Calculated properties

| formula | space group | theory | Bi 6s orbital occupancy per atom | band center ε_6s − EF of occupied Bi states [eV] | Bi 6p orbital occupancy per atom | band center ε_6p − EF of occupied Bi states [eV] | Sb 5s orbital occupancy per atom | band center ε_5s − EF of occupied Sb states [eV] |
|---|---|---|---|---|---|---|---|---|
| Bi7Sb3 | R3m | r2SCAN+rVV10 | 1.9 | -10.94 | 3.1 | -2.77 | 1.8 | -9.17 |